BaNa2Se4Ti (I-42m, no. 121) | r2SCAN+rVV10 | electron effective mass: 1.80 electron masses
Na2LiUCl6 (R3) | HSE06 | sizes of the largest moments within atomic spheres (U): 2.71 μB